Computed values

## BaCaTa2O7 in Immm, electrons
r2SCAN+SOC results
maximum PF/τ at room temperature with a Seebeck coefficient of at least 100 μV/K in magnitude: 7.4 ×10¹⁰ W/(m K² s)

## Ag2HgGeTe2S2 in C2, hole transport
HSE06+SOC results
thermopower S with 1e+18 carriers/cm³ at room temperature: 403 uV/K
thermopower S with 1e+19 carriers/cm³ at room temperature: 220 uV/K
thermopower S with 1e+20 carriers/cm³ at room temperature: 120 uV/K
thermopower S with 1e+21 carriers/cm³ at room temperature: 67 uV/K